DFT results

crystal & space group & case & method & shortest oxygen-copper distance [Å] \\
\hline
Cu & Fm-3m, #225 & pair of substitutional fluorine (replacing copper) and interstitial oxygen atoms, pair at 2.48 Å in a cell of 108 lattice sites, no bridging host atoms, 5 Cu in the first shell of O & r²SCAN & 1.94 \\